Simulation summary

* InAlPSb (R3m), +1.2% uniaxial strain along [1-100]: r2SCAN meta-GGA unit-cell parameter c 41.92 Å, mass per unit volume 4.430 g/cm3, mean nearest-neighbor separation 2.541 Å, min. Sb–1NN distance 2.638 Å, longest Sb bond length in the first coordination shell 2.818 Å, strain averaged over the two transverse directions -0.304 %
* Zr3AuAl3Si2 (P-62m): DFT (PBEsol) (remark: without LO-TO splitting) maximum zone-center phonon frequency (no LO-TO splitting) 355 cm⁻¹